Zr at the Rh(111)/TaN(0001) coincidence interface with Ta-terminated WC-type TaN, solute coverage 1 atom per 1.00 nm², 16:13 coincidence cell, 13.9° rotation, TaN strained 1.5% and 1.5%
functional: PBEsol
remark: not checked against measurements; an idealized interface, with no sites tried inside the TaN
segregation energy at the most stable site, relative to a substitutional site in bulk Rh (negative = favorable segregation): 0.01 eV

Mg segregated at the Σ9 (221)[1-10] symmetric tilt grain boundary in fcc Rh, Rh substitutional site, 2.4 Å off the boundary plane, 1 solute/0.87 nm²
functional: r²SCAN
remark: this method missed its lab check
dopant or impurity segregation energy, bulk Rh substitutional site as zero (negative if trapped): -0.04 eV